Simulation summary

PBEsol predicts that FeAs (space group Pnma) (on the lattice of FeP) has a highest spin moment of any atom of 0.525 Bohr magnetons. As measured, unstrained FeAs (MnP type, Pnma) has an ordered moment of 0.5 μB (for Fe, double helix magnetic order).
r2SCAN gives Sr₂V₃Ag₂O₁₀ (space group Fmm2) a highest spin moment of any atom of 0.910 Bohr magnetons.
PBEsol predicts that ThCo₂Ge₂ (space group P4/nmm) (ferromagnetic (100) planes stacked antiferromagnetically) (remark: doubtful) has a highest spin moment of any atom of 0.000 Bohr magnetons.
PBEsol gives rhombohedral BiFeO3 (space group R3c) (-2.25% biaxial strain in the (0001) plane) a highest spin moment of any atom of 3.639 Bohr magnetons. Experimentally, unstrained BiFeO3 (R3c) has an ordered moment of 3.8 μB (for Fe, approximate).